Simulation summary

Q: What does DFT (r2SCAN) give for a (101)-oriented NiPt$_5$Fe$_4$ surface (P4/mmm, No. 123) (10.6 Å thick layer)?
A: The WF is 4.55 eV.

Q: What does DFT (PBEsol) give for a (010)-oriented Sn$_5$In surface (Cmmm, No. 65) (21.6 Å thick layer)?
A: The WF is 4.11 eV.

Task: estimate the hybrid DFT (HSE06) result for the (100) surface of η-AuSn4 (Ccce) (6.6 Å film).
Answer: WF 4.19 eV

Q: What does DFT (r2SCAN) give for a (010)-oriented Ni$_5$Fe$_4$ surface (Immm, No. 71) (13.2 Å thick layer) (remark: doubtful: a label or description may not fit the structure that was computed)?
A: The WF is 4.14 eV.

Q: What does HSE12+SOC give for a (100)-oriented NiIrY$_2$ surface (P2$_1$/m, No. 11) (10.4 Å thick layer)?
A: The WF is 2.76 eV.

Q: What does DFT (r2SCAN) give for a film with its surfaces parallel to the (100) planes of Pt$_2$MgCa$_2$ (ca. 9 Å thick, outermost calcium exchanged for strontium)?
A: The WF is 2.80 eV.

Q: What does DFT (PBEsol) give for a film with its surfaces parallel to the (10$\bar{1}$0) planes of SnAgY (ca. 8 Å thick)?
A: The WF is 4.57 eV.

Task: estimate the vdW-DF-C09 result for a (10$\bar{1}$0)-oriented Pd$_2$IrLa$_3$Mg$_3$ surface (P$\bar{6}$2m, No. 189) (19.4 Å thick layer).
Answer: WF 2.25 eV

Q: What does HISS give for the (110) surface of Ir3PtGa4 (P4/mmm) (4.1 Å film)?
A: The WF is 5.03 eV.

Q: What does DFT (LDA) give for P substituting for S (site 1 of 5) in a sheet of TiSn4S5Se5 (1 in 10)?
A: The WF is 6.11 eV.

Task: estimate the DFT (LDA) result for a (001)-oriented Ni$_4$YAs$_2$ surface (P4$_2$/mnm, No. 136) (9.3 Å thick layer).
Answer: WF 4.49 eV

Task: estimate the DFT (PBEsol) result for a (10$\bar{1}$0)-oriented Cu$_2$Mg surface (P6$_3$/mmc, No. 194) (4.3 Å thick layer) (remark: doubtful).
Answer: WF 3.79 eV

Task: estimate the DFT (LDA) result for a sheet of ZrSnS2Se2 (Cm) (1 layer) (remark: doubtful).
Answer: WF 6.36 eV

Task: estimate the DFT (r2SCAN) result for the (010) surface of Sn2Si5C (Cm) (9.6 Å film).
Answer: WF 4.87 eV

Q: What does AM05 give for the (11-20) surface of BaPt2In (R-3m) (6.9 Å film)?
A: The WF is 3.26 eV.

Q: What does DFT (PBEsol) give for a (11$\bar{2}$0)-oriented IrLaAs$_2$ surface (R$\bar{3}$m, No. 166) (6.1 Å thick layer)?
A: The WF is 3.66 eV.

Task: estimate the DFT (PBEsol) result for a (110)-oriented Ru$_4$NbY$_3$ surface (P4/mmm, No. 123) (6.9 Å thick layer).
Answer: WF 3.91 eV

Task: estimate the DFT (r2SCAN) result for a (110)-oriented GaCoRuMn surface (F$\bar{4}$3m, No. 216) (6.1 Å thick layer).
Answer: WF 4.56 eV

Q: What does DFT (PBEsol) give for a film with its surfaces parallel to the (110) planes of ZnPd$_2$Ta (ca. 8 Å thick)?
A: The WF is 4.58 eV.

Q: What does HISS give for a (100)-oriented Bi$_2$LaSb$_2$ surface (Cmcm, No. 63) (9.0 Å thick layer)?
A: The WF is 3.95 eV.

Q: What does AM05 give for a (100) film of InGa3 (about 8 Å thick ({110} on the underlying tetragonal axes))?
A: The WF is 3.94 eV.

Q: What does r2SCAN+D3(BJ) give for a (10$\bar{1}$0)-oriented AlCu$_{11}$ surface (P$\bar{6}$2m, No. 189) (11.4 Å thick layer)?
A: The WF is 4.42 eV.

Task: estimate the DFT (r2SCAN) result for a (100) film of BaRuIrAs2 (about 8 Å thick).
Answer: WF 3.90 eV

Q: What does DFT (PBEsol) give for a (001)-oriented Ni$_7$Pt$_5$ surface (C2/m, No. 12) (16.4 Å thick layer)?
A: The WF is 5.26 eV.